Calculated properties

DFT (PBEsol) run on Fe5Ga [No. 12], +2.4% strain applied along the [010] axis finished: density of electronic states g(E) within roughly 0.2 eV on either side of the Fermi level = 0.630 states/eV per atom, spin polarisation of the electronic states near the Fermi level = 7.92 %, largest atomic spin magnetic moment = 2.299 μB, energy difference ΔE with respect to the unstrained lattice = 4.509 meV per atom, uniaxial normal stress (compression negative) = 5.489 GPa
HISS run on D022 ZrAl3 [I4/mmm] finished: density of electronic states g(E) within roughly 0.2 eV on either side of the Fermi level = 0.260 states/eV per atom, avg. Fermi velocity vF = 7.967 10⁵ m/s
DFT (r2SCAN) run on Cu2GeP4Sn [No. 82] finished: density of electronic states g(E) within roughly 0.2 eV on either side of the Fermi level = 0.483 states/eV per atom
DFT (PBEsol) run on CSi7Sn2 [No. 160], biaxially strained by +1.5% in the (0001) plane, cell otherwise fixed finished: density of electronic states g(E) within roughly 0.2 eV on either side of the Fermi level = 0.112 states/eV per atom, energy difference ΔE with respect to the unstrained lattice = 5.472 meV per atom, average in-plane normal stress (+ tensile, − compressive) = 2.772 GPa
optB86b-vdW+SOC run on Ag2NiPd5 [No. 10], at the lattice parameters of Pd5PtAg2 finished: density of electronic states g(E) within roughly 0.2 eV on either side of the Fermi level = 1.309 states/eV per atom, largest atomic spin magnetic moment = 0.915 μB, largest orbital moment magnitude on any atom = 0.126 μB
DFT (r2SCAN) run on AlPd [No. 198], biaxially strained by +2% in the (001) plane, cell otherwise fixed finished: density of electronic states g(E) within roughly 0.2 eV on either side of the Fermi level = 0.264 states/eV per atom, energy difference ΔE with respect to the unstrained lattice = 12.85 meV per atom, average in-plane normal stress (+ tensile, − compressive) = 6.778 GPa
DFT (r2SCAN) run on ScAu4Zn3 [P4/mmm] finished: density of electronic states g(E) within roughly 0.2 eV on either side of the Fermi level = 0.320 states/eV per atom
hybrid DFT (HSE06) run on AsGe3NbTa [No. 8] finished: density of electronic states g(E) within roughly 0.2 eV on either side of the Fermi level = 0.396 states/eV per atom
DFT (r2SCAN) run on δ-HfN, +5.4% [001]/[110] shear strain finished: density of electronic states g(E) within roughly 0.2 eV on either side of the Fermi level = 0.285 states/eV per atom, avg. Fermi velocity vF = 11.21 10⁵ m/s, energy difference ΔE with respect to the unstrained lattice = 13.73 meV per atom, shear stress component = 7.029 GPa
PBEsol+SOC run on AsHfPZr [No. 160] finished: density of electronic states g(E) within roughly 0.2 eV on either side of the Fermi level = 0.160 states/eV per atom, avg. Fermi velocity vF = 3.454 10⁵ m/s
DFT (r2SCAN) run on Ta2NbWRu2 [Cmmm], at 5 GPa finished: density of electronic states g(E) within roughly 0.2 eV on either side of the Fermi level = 0.627 states/eV per atom
BEEF-vdW run on AgPtRuTi [No. 47] finished: density of electronic states g(E) within roughly 0.2 eV on either side of the Fermi level = 0.972 states/eV per atom, avg. Fermi velocity vF = 2.656 10⁵ m/s
DFT (PBEsol) run on Ba2IrO4 [I4/mmm], -1% uniaxial strain along [110] finished: density of electronic states g(E) within roughly 0.2 eV on either side of the Fermi level = 0.506 states/eV per atom, energy difference ΔE with respect to the unstrained lattice = 0.781 meV per atom, uniaxial normal stress (compression negative) = -1.726 GPa
HISS run on YTi2Al6 [P6/mmm], on the lattice of YSc2Al6 finished: density of electronic states g(E) within roughly 0.2 eV on either side of the Fermi level = 0.384 states/eV per atom
DFT (PBEsol) run on Au3Cu5 [No. 65], biaxially strained by +2.4% in the (001) plane, cell otherwise fixed finished: density of electronic states g(E) within roughly 0.2 eV on either side of the Fermi level = 0.292 states/eV per atom, energy difference ΔE with respect to the unstrained lattice = 16.24 meV per atom, average in-plane normal stress (+ tensile, − compressive) = 7.461 GPa
hybrid DFT (HSE06) run on Al3Au5 [No. 123] finished: density of electronic states g(E) within roughly 0.2 eV on either side of the Fermi level = 0.217 states/eV per atom
TM run on CuMoNbZr [No. 216], at the lattice parameters of ZrNbMoIr finished: density of electronic states g(E) within roughly 0.2 eV on either side of the Fermi level = 0.902 states/eV per atom, avg. Fermi velocity vF = 3.694 10⁵ m/s
SCAN run on CdHNa2Sb [No. 123] finished: density of electronic states g(E) within roughly 0.2 eV on either side of the Fermi level = 0.139 states/eV per atom
r2SCAN+SOC run on BInTa3 [No. 221], at the lattice parameters of Zr3InB finished: density of electronic states g(E) within roughly 0.2 eV on either side of the Fermi level = 1.031 states/eV per atom
DFT (r2SCAN) run on TiV4W [No. 216], -2% (001) biaxial strain finished: density of electronic states g(E) within roughly 0.2 eV on either side of the Fermi level = 1.424 states/eV per atom, energy difference ΔE with respect to the unstrained lattice = 8.700 meV per atom, average in-plane normal stress (+ tensile, − compressive) = -5.461 GPa
BEEF-vdW run on Lu4SnC2Bi [P-6m2] finished: density of electronic states g(E) within roughly 0.2 eV on either side of the Fermi level = 0.357 states/eV per atom
DFT (PBEsol) run on GePd3Sr2 [No. 166] finished: density of electronic states g(E) within roughly 0.2 eV on either side of the Fermi level = 0.462 states/eV per atom, G_VRH = 28.07 GPa, isotropic Young's modulus in the Voigt–Reuss–Hill (VRH) scheme = 76.17 GPa, elastic stiffness c11 = 145.6 GPa, elastic stiffness c12 = 53.35 GPa, elastic stiffness c13 = 62.01 GPa
DFT (r2SCAN) run on Pd2Au [Immm] finished: density of electronic states g(E) within roughly 0.2 eV on either side of the Fermi level = 1.358 states/eV per atom, avg. Fermi velocity vF = 2.818 10⁵ m/s, ħω_p (directional average) = 6.111 eV, product of resistivity and electron mean free path, averaged over directions = 7.072 10⁻¹⁶ Ω m², structural energy difference relative to the I4/mmm form = -6.62 meV per atom
DFT (r2SCAN) run on Cd5MgSr [No. 119] finished: density of electronic states g(E) within roughly 0.2 eV on either side of the Fermi level = 0.298 states/eV per atom